Simulation summary

SrCaAu2Sb2 [Cm] by r²SCAN+SOC (remark: doubtful: the cell and its end members may not have kept one structure) → mixing energy relative to SrAuSb and CaAuSb in the P-6m2 structure 7.143 meV per atom